Computed values

* a shorted capacitor of polar (Pca21) Hf0.5Zr0.5O2 (001) between N-ended TiN(111) electrodes, 8 cation planes thick, ordered alloy, rock-salt TiN strained to fit the film, abrupt single-domain model, polarization counted from cubic fluorite, with 1/2 O removed for each outermost cation at its top interface, at the top electrode: RPBE on r2SCAN+rVV10 geometries (remark: the same calculation in r2SCAN+rVV10 missed its lab check; an electrode reconstructed; includes any change in the interface's bonding) change in the interfacial barrier EC − EF on ferroelectric switching (P away from minus toward the electrode) -0.26 eV